Task: estimate the DFT-r2SCAN result for a neutral nitrogen vacancy defect in Sr$_2$PtNSb (space group P4/mmm) (30-atom cell).
Answer: density of states within about 0.4 eV of the Fermi level 0.337 states/eV per atom

Task: estimate the DFT-HSE06 result for a neutral interstitial boron atom in Zr$_2$PbO$_2$ (space group I4/mmm) (25-atom cell).
Answer: density of states within about 0.4 eV of the Fermi level 0.234 states/eV per atom

Q: What does LDA (VWN) give for HfUN$_2$ (space group P4/mmm)?
A: The density of states within about 0.4 eV of the Fermi level is 0.894 states/eV per atom.

Q: What does HSE12 give for Nb$_4$AlB (space group P4/mcc)?
A: The density of states within about 0.4 eV of the Fermi level is 0.398 states/eV per atom.

Q: What does MS-B86bl give for indium-site gallium (site 5 of 8) in In$_8$N$_5$P$_3$ (space group Pm) (1 in 16)?
A: The density of states within about 0.4 eV of the Fermi level is 0.073 states/eV per atom.

Task: estimate the DFT-HSE06 result for Cl substituting for S (site 2 of 2) in Sc4CS3 (space group I4/mmm) (1 in 12).
Answer: density of states within about 0.4 eV of the Fermi level 0.288 states/eV per atom

Q: What does DFT-PBEsol give for Y$_9$Sn$_3$PTe$_5$ (space group C2) (far pair)?
A: The density of states within about 0.4 eV of the Fermi level is 0.292 states/eV per atom.

Task: estimate the DFT-r2SCAN result for a neutral platinum-on-calcium antisite defect in CaPtAl (space group Pbcm) (24-atom cell).
Answer: density of states within about 0.4 eV of the Fermi level 0.408 states/eV per atom

Task: estimate the mBEEF result for a neutral magnesium vacancy defect in Mg$_2$Ir$_2$Ga (space group P4/mbm) (40-atom cell).
Answer: density of states within about 0.4 eV of the Fermi level 0.202 states/eV per atom

Task: estimate the DFT-PBEsol result for Y3Cu2Ga7 (space group C2/m) (remark: doubtful: it relaxed to a cell whose proportions differ from the given one's by over 8%).
Answer: density of states within about 0.4 eV of the Fermi level 0.324 states/eV per atom

Q: What does DFT (LDA) give for La4Al3O10 (space group I4/mmm)?
A: The density of states within about 0.4 eV of the Fermi level is 0.169 states/eV per atom.

Task: estimate the DFT-PBEsol result for a neutral barium vacancy defect (9-fold site) in Ba$_2$As (space group Pnma) (24-atom cell).
Answer: density of states within about 0.4 eV of the Fermi level 0.866 states/eV per atom

Q: What does DFT-r2SCAN give for Mo substituting for Ti (site 3 of 3) in Ti5B6 (space group Cmmm) (1 in 20) (remark: doubtful: the average over energy may be far from the value at the Fermi level itself, and can even change the other way)?
A: The density of states within about 0.4 eV of the Fermi level is 0.397 states/eV per atom.

Q: What does HISS give for Nb$_5$GaSb$_2$ (space group C2/c)?
A: The density of states within about 0.4 eV of the Fermi level is 0.371 states/eV per atom.

Task: estimate the HISS+SOC result for Sc$_4$Pt$_2$CuCd (space group C2/m).
Answer: density of states within about 0.4 eV of the Fermi level 0.426 states/eV per atom

Q: What does DFT-PBEsol give for a neutral antimony vacancy defect in Y$_6$GaSb$_2$ (space group P31m) (27-atom cell)?
A: The density of states within about 0.4 eV of the Fermi level is 1.367 states/eV per atom.

Task: estimate the DFT-PBEsol result for Ti$_3$Ta$_2$NbGe$_4$ (space group Amm2).
Answer: density of states within about 0.4 eV of the Fermi level 0.407 states/eV per atom and energy of mixing from Ti3Ta3Ge4 and Ti3Nb3Ge4 in the Amm2 structure -8.668 meV/atom

Task: estimate the DFT (LDA) result for Zr3N2 (space group R-3c).
Answer: density of states within about 0.4 eV of the Fermi level 0.507 states/eV per atom

Q: What does r²SCAN+SOC give for a neutral interstitial hydrogen atom in Pt$_4$Pd$_4$Bi (space group I4/mmm) (27-atom cell)?
A: The density of states within about 0.4 eV of the Fermi level is 0.841 states/eV per atom.

Task: estimate the PBEsol+U result for SmNi3Ge3 (space group I4/mmm, No. 139).
Answer: density of states within about 0.4 eV of the Fermi level 0.616 states/eV per atom, spin polarisation near the Fermi level 15.58 % and largest spin moment on one atom 5.756 μB

Q: What does DFT-HSE06 give for CaMg$_6$Y (space group P$\bar{6}$m2)?
A: The density of states within about 0.4 eV of the Fermi level is 0.567 states/eV per atom.

Task: estimate the r²SCAN-L result for gallium-site thallium in Mg$_6$ZnGa (space group I4/mmm) (1 in 5) (remark: doubtful).
Answer: density of states within about 0.4 eV of the Fermi level 0.375 states/eV per atom

Task: estimate the rev-vdW-DF2 result for a neutral hafnium vacancy defect in HfTe$_2$ (space group P$\bar{3}$m1) (under -2.4% of biaxial strain in the (0001) plane, 27-atom cell) (remark: doubtful).
Answer: density of states within about 0.4 eV of the Fermi level 0.422 states/eV per atom

Task: estimate the DFT-PBEsol result for Hf5Ti2C3N4 (space group R3m).
Answer: density of states within about 0.4 eV of the Fermi level 0.272 states/eV per atom